Calculated properties

LC-ωPBE-D3(BJ)/SMD//B3LYP-D4 predicts that the aqueous cleavage of the Ge-Ge bond of GeH2(GeH3)-GeH3 (a cluster model of germanium) by HF (2 further explicit waters, etchant at 1 mol/L, direct path with no adduct) (remark: this method missed its lab check; ωB97M-V's barriers for Ge and SiGe are far above those from measured etch rates) has a largest free energy barrier at 25 °C measured from the reactants or any preceding minimum of 184.3 kJ mol⁻¹ and a lg(k/s⁻¹) per bond from Eyring theory at 25 °C and c(etchant) = 1 mol/L of -19.5.
ωB97M-V/SMD//B3LYP-D4 gives H2O2-mediated Sc–O bond scission in the Sc2O3 model cluster Sc(OH)F(H2O)-OSc(OH)2(H2O) in water without cleavage of the etchant's O–O bond (microsolvated by 3 extra waters, 1 mol/L etchant, metal binds the entering ligand first) (remark: this method missed its lab check; the metal has fewer neighbors than in many solids, so may react far more easily than its film; the metal may hold too few waters; ωB97M-V's barriers on metals are below measured ones; forms with a further bridge, which can be much lower, were left out) an activation free energy at 25 °C (largest rise from the reactants or any earlier minimum, on or off the pathway) of 46.4 kJ mol⁻¹ and a lg(k/s⁻¹) per bond from Eyring theory at 25 °C and c(etchant) = 1 mol/L of 4.7.
LC-ωPBE-D3(BJ)/SMD//B3LYP-D4 predicts that the aqueous cleavage of the Si-O bond of Si(NH2)(OH)2-OSiH3 (a cluster model of silicon oxynitride) by H2PO4⁻ (3 further explicit waters, etchant at 1 mol/L, associative path) (remark: this method missed its lab check; probably overstates the barrier, as another protonated group would leave first) has a largest free energy barrier at 25 °C measured from the reactants or any preceding minimum of 74.1 kJ mol⁻¹ and a lg(k/s⁻¹) per bond from Eyring theory at 25 °C and c(etchant) = 1 mol/L of -0.2.
DLPNO-CCSD(T)/CBS//B3LYP-D4 plus ωB97M-V/SMD solvation predicts that the SiHF2-SiH3 silicon model cluster with its Si-Si bond oxidized by H2O2 + F⁻ in aqueous solution (stepwise oxidation mechanism, with 3 additional explicit waters, etchant as a preformed complex at 1 M) (remark: this method missed its lab check) has an activation free energy at 25 °C (largest rise from the reactants or any earlier minimum, on or off the pathway) of 64.5 kJ mol⁻¹ and a log₁₀(k_TST/s⁻¹) per bond (25 °C, [preassociated etchant] = 1 M) of 1.5.